DFT results

ωB97M-V//ωB97X-D3(BJ) gives bond cleavage in isolated GaCl(AsH3)⁻ giving GaCl⁻ + AsH3 (remark: not checked against measurements) a ΔE of dissociation at 0 K of 0.16 eV.
ωB97M-V//ωB97X-D3(BJ) predicts that the gas-phase dissociation SiBr(NMe2)3⁻ → SiBr(NMe2)2⁻ + NMe2 (remark: not checked against measurements; the ion is at best metastable; a dipole-bound anion wouldn't show in this basis) has a ΔE of dissociation at 0 K of 1.63 eV.
ωB97M-V//ωB97X-D3(BJ) gives the gas-phase dissociation GaCl2(OtBu)⁺ → GaCl2 + OtBu⁺ (rearranged) (remark: not checked against measurements) a ΔE of dissociation at 0 K of 0.06 eV.
ωB97M-V//ωB97X-D3(BJ) gives O loss from SiOF⁺ to give SiF⁺ in the gas phase (remark: not checked against measurements) a ΔE of dissociation at 0 K of 2.69 eV.
ωB97M-V//ωB97X-D3(BJ) predicts that the CHCHO⁻ + H dissociation channel of isolated CH2CHO⁻ (parent molecule: vinoxy radical) (remark: not checked against measurements) has a ΔE of dissociation at 0 K of 4.71 eV.
ωB97M-V//ωB97X-D3(BJ) predicts that the gas-phase dissociation As(SiH3)3⁺ → As(SiH3)2 + SiH3⁺ (remark: not checked against measurements) has a ΔE of dissociation at 0 K of 2.77 eV.
ωB97M-V//ωB97X-D3(BJ) gives the gas-phase dissociation CHF2O⁻ → CHF2 + O⁻ (parent molecule: difluoromethoxy radical) (remark: not checked against measurements) a ΔE of dissociation at 0 K of 6.54 eV.
ωB97M-V//ωB97X-D3(BJ) predicts that the Cl⁻ + WF3Cl dissociation channel of isolated WF3Cl2⁻ (remark: not checked against measurements; a ground state's spin is unsure) has a ΔE of dissociation at 0 K of 2.81 eV.
ωB97M-V//ωB97X-D3(BJ) predicts that the gas-phase dissociation Sc(SiMe3)Cl2⁺ (rearranged) → Sc(SiMe3)Cl + Cl⁺ (remark: not checked against measurements) has a ΔE of dissociation at 0 K of 10.88 eV.
ωB97M-V//ωB97X-D3(BJ) gives cleavage of free COF2⁺ into FCO and F with the charge retained on the F fragment (remark: not checked against measurements) a ΔE of dissociation at 0 K of 9.87 eV.
ωB97M-V//ωB97X-D3(BJ) gives the gas-phase dissociation Se(NH2)(OiPr)⁻ → Se(NH2) + OiPr⁻ (remark: not checked against measurements) a ΔE of dissociation at 0 K of 0.82 eV.
ωB97M-V//ωB97X-D3(BJ) gives the dissociation of C2H5I⁺ into CH2I and CH3⁺ in the gas phase (parent molecule: iodoethane) (remark: not checked against measurements) a ΔE of dissociation at 0 K of 4.44 eV.
ωB97M-V//ωB97X-D3(BJ) predicts that the gas-phase dissociation PMe2(OtBu)⁺ → PMe2 + OtBu⁺ (rearranged) (remark: not checked against measurements) has a ΔE of dissociation at 0 K of 2.02 eV.
ωB97M-V//ωB97X-D3(BJ) gives the gas-phase dissociation ZnEt(SiMe3)⁺ → Zn(SiMe3)⁺ + C2H5 (remark: not checked against measurements) a ΔE of dissociation at 0 K of 1.10 eV.
ωB97M-V//ωB97X-D3(BJ) predicts that Ga(GeH3)Cl2⁻(g) → GaCl2(g) + GeH3⁻(g) (remark: not checked against measurements) has a ΔE of dissociation at 0 K of 2.69 eV.
ωB97M-V//ωB97X-D3(BJ) predicts that the Mg(SiH3)⁻ + Cl dissociation channel of isolated Mg(SiH3)Cl⁻ (remark: not checked against measurements) has a ΔE of dissociation at 0 K of 4.36 eV.
ωB97M-V//ωB97X-D3(BJ) gives the gas-phase dissociation AlMe3(OMe2)⁺ → AlMe2(OMe2) + CH3⁺ (remark: not checked against measurements) a ΔE of dissociation at 0 K of 5.72 eV.
ωB97M-V//ωB97X-D3(BJ) predicts that the gas-phase dissociation Rh(EtCp)(CO)2⁻ → Rh(CO)2 + EtCp⁻ (remark: not checked against measurements) has a ΔE of dissociation at 0 K of 2.49 eV.
ωB97M-V//ωB97X-D3(BJ) predicts that the gas-phase dissociation MeN=CH2⁺ → CH3NCH + H⁺ (parent molecule: N-methylmethanimine) (remark: not checked against measurements) has a ΔE of dissociation at 0 K of 8.57 eV.
ωB97M-V//ωB97X-D3(BJ) gives the IrOCl⁻ + Cl dissociation channel of isolated IrOCl2⁻ (remark: not checked against measurements; a ground state's spin is unsure) a ΔE of dissociation at 0 K of 3.18 eV.
ωB97M-V//ωB97X-D3(BJ) gives the gas-phase dissociation CuCl(OH)⁺ → CuCl⁺ + OH (remark: not checked against measurements; unsure, as CCSD(T) disagrees; a ground state's spin is unsure) a ΔE of dissociation at 0 K of 1.78 eV.
ωB97M-V//ωB97X-D3(BJ) predicts that the gas-phase dissociation ScHCl2⁻ → ScCl2⁻ + H (remark: not checked against measurements) has a ΔE of dissociation at 0 K of 2.98 eV.
ωB97M-V//ωB97X-D3(BJ) gives the gas-phase dissociation Zn(O2CH)2⁺ (rearranged) → Zn(O2CH) + O2CH⁺ (rearranged) (remark: not checked against measurements) a ΔE of dissociation at 0 K of 1.46 eV.
ωB97M-V//ωB97X-D3(BJ) predicts that the gas-phase dissociation Mo(NtBu)Cl2⁻ → MoCl2 + NtBu⁻ (remark: not checked against measurements; a ground state's spin is unsure) has a ΔE of dissociation at 0 K of 6.10 eV.